First-principles data

B3LYP-D4/C-PCM with no outer waters predicts that aqueous [GeF5(OH)]²⁻ (octahedral, singlet) has a shortest bond length from Ge to F of 1.842 Å, a longest bond length from Ge to F of 1.853 Å and a bond length from Ge to hydroxide of 1.856 Å.